compound; system; theory; remark; −k_B d ln k_des/d(1/T) of the gaseous product at 250 °C [eV]; log10 of the product desorption prefactor in s⁻¹ (250 °C); 250 °C desorption rate constant of the gaseous product, as log10(k/s⁻¹)
amorphous SiO2 with 4.1 OH per nm², carrying the product of O-H* + MoCp2H2 → O-MoH(C5H5)2* + H2; reaction MoH(C5H5)2* + H2 → MoH2(C5H5)2* + H* (with that H on an atom that held the fragment, and then MoC10H12 leaves to the gas), 1.45 nm² cell, gas at 10 Pa; transition-state theory on r2SCAN+rVV10; "not checked against measurements; one patch of a glass that a learned potential made; the precursor's own reaction is doubtful; the slab has a lower form"; 1.09; 18.6; 8.1